We ran r2SCAN + spin-orbit coupling on conduction-band electrons in Ba$_4$P$_2$O (space group Cmce, #64) and found that its maximum PF/τ at 600 K with a Seebeck coefficient of at least 100 μV/K in magnitude is 9.1 ×10¹⁰ W/(m K² s). We ran r2SCAN+U on MnP4O11 (space group P21/c) (at 300 K) and found that its median free path ℓ of the phonons that carry heat is 3.1 nm, its thermal-conductivity-weighted median phonon group velocity is 1.7 km s⁻¹ and its median lifetime of heat-carrying phonons is 1.9 ps. We ran r²SCAN on CrPt$_2$Sn$_4$ (space group R-3m, #166) and found that its EFG tensor eigenvalue V$_{zz}$ for Pt is -3.84 ×10²¹ V/m² and its asymmetry parameter of the electric field gradient at Pt is 0.00. When Mg3Al2Se6 (space group R3) is calculated with r2SCAN+rVV10 and r2SCAN, the h⁺ polaron eff. mass is 2.7 m_e. We ran r2SCAN with HSE06 band edges on F on O's site in wadsleyite (Mg2SiO4) (space group Imma) (site 4e at 0 0.25 0.78) and found that its (0/+) donor level above the valence band is 6.54 eV. When C$_{11}$H$_7$AuIN (space group P-1, #2) is calculated with r2SCAN+rVV10, the asymmetry parameter of the electric field gradient at N is 0.84, the EFG tensor eigenvalue V$_{zz}$ for Au is -62.8 ×10²¹ V/m² and the asymmetry parameter of the electric field gradient at Au is 0.05. When holes in γ-In2Se3 (space group P61) is calculated with r2SCAN + spin-orbit coupling, the maximum power factor divided by relaxation time at room temperature is 5.1 ×10¹⁰ W/(m K² s), the maximum power factor divided by relaxation time at 600 K is 10 ×10¹⁰ W/(m K² s) and the maximum power factor divided by relaxation time at 900 K is 12 ×10¹⁰ W/(m K² s). When Mn(BH4)2 (space group I41/acd) is calculated with r²SCAN, the magnon bandwidth is 15 meV and the maximum spin-wave velocity is 7.3 km s⁻¹. We ran r²SCAN on ZnGa2SiAs4 (space group I-42m) and found that its h⁺ polaron eff. mass is 0.36 m_e. When InGeAsS (space group P3m1) is calculated with r2SCAN+rVV10, the r.m.s. amplitude of thermal vibration of In along the c-axis at T = 298 K is 0.139 Å, the root-mean-square displacement of indium perpendicular to the c axis at 298 K is 0.110 Å, the r.m.s. amplitude of thermal vibration of Ge along the c-axis at T = 298 K is 0.134 Å, the root-mean-square displacement of germanium perpendicular to the c axis at 298 K is 0.099 Å, the r.m.s. amplitude of thermal vibration of As along the c-axis at T = 298 K is 0.122 Å and the root-mean-square displacement of arsenic perpendicular to the c axis at 298 K is 0.104 Å. We ran r²SCAN on the Mössbauer hyperfine parameters of 197Au in Y$_3$AgAu$_2$Zn$_2$In (space group Amm2, #38) and found that its nuclear quadrupole splitting of Au is 2.96 mm/s, its EFG tensor eigenvalue V$_{zz}$ for Au is 27.7 ×10²¹ V/m² and its asymmetry parameter of the electric field gradient at Au is 0.22. We ran r2SCAN + spin-orbit coupling on positive charge carriers (holes) in ordered Sn$_{0.5}$Ge$_{0.5}$Te (space group Pnma, #62) (remark: The undoped crystal's own electrons and holes change the coefficient by 10 μV/K or more up to 10¹⁸ per cm³ at 300 K, up to 10¹⁹ at 600 K and up to 10²⁰ at 900 K, and the second set's often at heavier doping and lower temperature too. Those values, of which some even have their sign reversed, hang on the gap, and on giving electrons and holes the same relaxation time. r2SCAN usually makes a gap too narrow. HSE06 gives these bands a gap of 0.47 eV) and found that its maximum power factor divided by relaxation time at room temperature is 8.0 ×10¹⁰ W/(m K² s), its maximum power factor divided by relaxation time at 600 K is 17 ×10¹⁰ W/(m K² s) and its maximum power factor divided by relaxation time at 900 K is 24 ×10¹⁰ W/(m K² s). When a Pt(111)/AlPO$_4$(10−12) stack is calculated with r2SCAN+rVV10 with HSE06 band edges, the n-type Schottky barrier is 3.99 eV. We ran r²SCAN on a Zr–vacancy defect pair (Zr$_\text{Ga}$–V$_\text{O}$) in monoclinic Ga$_2$O$_3$ (remark: Zr_Ga–v_O(+3) is lower with its parts further apart) and found that its (+/3+) transition level above the valence band is 1.55 eV. When Ti$_2$Mn$_2$Ir$_2$AlSi (space group P-4m2, #115) is calculated with r²SCAN, the EFG tensor eigenvalue V$_{zz}$ for Si is -0.19 ×10²¹ V/m² and the asymmetry parameter of the electric field gradient at Si is 0.06. When K$_3$Ce$_3$InSe$_8$ (space group R-3m, #166) is calculated with r2SCAN+rVV10, the EFG tensor eigenvalue V$_{zz}$ for K is -1.38 ×10²¹ V/m², the asymmetry parameter of the electric field gradient at K is 0.36, the abs(C$_Q$) for K is 2.01 MHz, the highest nuclear quadrupole resonance frequency of potassium is 1.03 MHz, the EFG tensor eigenvalue V$_{zz}$ for In is -0.33 ×10²¹ V/m² and the asymmetry parameter of the electric field gradient at In is 0.00.